Simulation summary

Ba3Se2Cl2 (space group R-3m) by G0W0@r²SCAN => theoretical Eg,dir − Eg (G0W0, no excitonic effects) 0.20 eV
rhombohedral CsSnCl3 (caesium tin chloride) (space group R3m) by G0W0@r²SCAN => theoretical Eg,dir − Eg (G0W0, no excitonic effects) 0.00 eV
rhombohedral ZrSnCl6 (space group R-3) by G0W0@r²SCAN => theoretical Eg,dir − Eg (G0W0, no excitonic effects) 0.11 eV
monticellite (calcium magnesium orthosilicate) (space group Pnma) by G0W0@r²SCAN => theoretical Eg,dir − Eg (G0W0, no excitonic effects) 0.00 eV
K2CaAs2O7 (space group C2/c) by G0W0@r²SCAN => theoretical Eg,dir − Eg (G0W0, no excitonic effects) 0.00 eV
celestine (SrSO4) (space group Pnma) by G0W0@r²SCAN => theoretical Eg,dir − Eg (G0W0, no excitonic effects) 0.08 eV
BaSrZrSnO6 (space group F-43m) by G0W0@r²SCAN => theoretical Eg,dir − Eg (G0W0, no excitonic effects) 0.00 eV
rhombohedral K2LiAlF6 by G0W0@r²SCAN => theoretical Eg,dir − Eg (G0W0, no excitonic effects) 0.00 eV
LiBa2B5O10 (space group P21/m) by G0W0@r²SCAN => theoretical Eg,dir − Eg (G0W0, no excitonic effects) 0.29 eV
monoclinic SrCaSiO4 (strontium calcium orthosilicate) (space group P2_1/c) by G0W0@r²SCAN => theoretical Eg,dir − Eg (G0W0, no excitonic effects) 0.00 eV
hexagonal ScHCl2 (space group P6_3/mmc) by G0W0@r²SCAN => theoretical Eg,dir − Eg (G0W0, no excitonic effects) 0.02 eV
tetragonal Zn2BeMoN4 (space group I-4) by G0W0@r²SCAN => theoretical Eg,dir − Eg (G0W0, no excitonic effects) 0.34 eV
karrooite (magnesium dititanate) (space group Cmcm) by G0W0@r²SCAN => theoretical Eg,dir − Eg (G0W0, no excitonic effects) 0.05 eV
K2MgMo2O8·2H2O (space group P-1) by G0W0@r²SCAN => theoretical Eg,dir − Eg (G0W0, no excitonic effects) 0.05 eV
tetragonal Cs2(N3)Br (space group P4/mbm) by G0W0@r²SCAN => theoretical Eg,dir − Eg (G0W0, no excitonic effects) 0.00 eV
rhombohedral BaSrHg2O4 (space group R-3m) by G0W0@r²SCAN => theoretical Eg,dir − Eg (G0W0, no excitonic effects) 0.00 eV
orthorhombic InBr (indium monobromide) (space group Cmcm) by G0W0@r²SCAN => theoretical Eg,dir − Eg (G0W0, no excitonic effects) 0.42 eV
double perovskite barium lutetium tantalate by G0W0@r²SCAN => theoretical Eg,dir − Eg (G0W0, no excitonic effects) 0.00 eV
tetragonal RhVO4 (rhodium orthovanadate) (space group I4_1md) by G0W0@r²SCAN => theoretical Eg,dir − Eg (G0W0, no excitonic effects) 0.02 eV
monoclinic RbGeH3 (rubidium germyl) (space group P2_1/m) by G0W0@r²SCAN => theoretical Eg,dir − Eg (G0W0, no excitonic effects) 0.09 eV
monoclinic KLaMgMoO6 (space group P2_1/m) by G0W0@r²SCAN => theoretical Eg,dir − Eg (G0W0, no excitonic effects) 0.08 eV
tetragonal BaMgNH (space group P4/nmm) by G0W0@r²SCAN => theoretical Eg,dir − Eg (G0W0, no excitonic effects) 0.04 eV
trigonal ZrSeS (space group P3m1) by G0W0@r²SCAN => theoretical Eg,dir − Eg (G0W0, no excitonic effects) 0.69 eV
trigonal LiMg2AlF8 (space group P312) by G0W0@r²SCAN => theoretical Eg,dir − Eg (G0W0, no excitonic effects) 0.00 eV
orthorhombic Cs2HBr (space group Pmma) by G0W0@r²SCAN => theoretical Eg,dir − Eg (G0W0, no excitonic effects) 0.03 eV
rhombohedral CsCaCl3 (caesium calcium chloride) (space group R-3c) by G0W0@r²SCAN => theoretical Eg,dir − Eg (G0W0, no excitonic effects) 0.00 eV
Ba2SrCl6 (space group Immm) by G0W0@r²SCAN => theoretical Eg,dir − Eg (G0W0, no excitonic effects) 0.12 eV
Ag2HgI4 (space group I-4) by G0W0@r²SCAN => theoretical Eg,dir − Eg (G0W0, no excitonic effects) 0.00 eV
rhombohedral Ba2CdB6O12 (space group R-3) by G0W0@r²SCAN => theoretical Eg,dir − Eg (G0W0, no excitonic effects) 0.54 eV
monoclinic Li3AuC4 (space group C2/m) by G0W0@r²SCAN => theoretical Eg,dir − Eg (G0W0, no excitonic effects) 0.49 eV
hexagonal perovskite Ba5Ta4O15 by G0W0@r²SCAN => theoretical Eg,dir − Eg (G0W0, no excitonic effects) 0.03 eV
phenakite-type dilithium tetrafluoroberyllate by G0W0@r²SCAN => theoretical Eg,dir − Eg (G0W0, no excitonic effects) 0.00 eV